Calculated properties

Calculations on n-type conduction in cristobalite-type PON in No. 24 with HSE06+SOC yield a Seebeck coefficient (1e+18 cm⁻³ doping, 900 K) of -696 μV/K, a Seebeck coefficient (1e+19 cm⁻³ doping, 900 K) of -499 μV/K, a Seebeck coefficient (1e+20 cm⁻³ doping, 900 K) of -306 μV/K and a Seebeck coefficient (1e+21 cm⁻³ doping, 900 K) of -139 μV/K.

Calculations on CrB-type ScSi with r²SCAN (remark: without LO-TO splitting) yield an ω_max(Γ) of 394 cm-1.

Calculations on monoclinic NaCaMn₂(HPO₄)₂(PO₄) in No. 15 with r2SCAN+U yield a root-mean-square displacement of phosphorus atoms along a at 298 K of 0.074 Å, an RMS atomic displacement (P, b axis, 298 K) of 0.071 Å, a P c-axis RMS displacement at 298 K of 0.074 Å, a root-mean-square displacement of oxygen atoms along a at 298 K of 0.094 Å, an RMS atomic displacement (O, b axis, 298 K) of 0.094 Å and an O c-axis RMS displacement at 298 K of 0.105 Å.

With HSE06+SOC, we obtain for n-type conduction in tetragonal AgIn₂AsTe₂ in No. 119 a Seebeck coefficient (1e+18 cm⁻³ doping, 600 K) of -215 μV/K and a Seebeck coefficient (1e+19 cm⁻³ doping, 600 K) of -88 μV/K.

With r²SCAN, we obtain for tetragonal Ta₂Co₂AlSb in No. 122 (for T = 300 K) a third-order force as a percentage of the second-order force for classical thermal displacements of 11, a four-phonon scattering as a percentage of all scattering of heat-carrying phonons of 2 and a percent of lattice heat conduction due to interband phonon tunneling of 1.

Calculations on n-type conduction in tetragonal Hf₃SiO₈ in No. 121 with r2SCAN+SOC yield a Seebeck coefficient (1e+18 cm⁻³ doping, 600 K) of -787 μV/K, a Seebeck coefficient (1e+19 cm⁻³ doping, 600 K) of -589 μV/K, a Seebeck coefficient (1e+20 cm⁻³ doping, 600 K) of -392 μV/K and a Seebeck coefficient (1e+21 cm⁻³ doping, 600 K) of -207 μV/K.

Calculations on tetragonal TiCr₅Ga₂ in No. 115 (for T = 300 K) with r²SCAN yield a median mean free path of heat carriers of 22 nm, a median speed of heat-carrying phonons of 2.7 km/s and a median heat-carrier lifetime of 9.5 ps.

With r2SCAN+SOC, we obtain for holes in orthorhombic ZnSb in Pbca (remark: The undoped crystal's own electrons and holes change the coefficient by 10 μV/K or more up to 10¹⁹ per cm³ at 600 K and up to 10¹⁹ at 900 K, and the second set's often at heavier doping and lower temperature too. Those values, of which some even have their sign reversed, hang on the gap, and on giving electrons and holes the same relaxation time. r2SCAN usually makes a gap too narrow. HSE06 gives these bands a gap of 0.57 eV) a Seebeck coefficient (1e+18 cm⁻³ doping, 300 K) of 363 μV/K, a Seebeck coefficient (1e+19 cm⁻³ doping, 300 K) of 178 μV/K and a Seebeck coefficient (1e+20 cm⁻³ doping, 300 K) of 55 μV/K.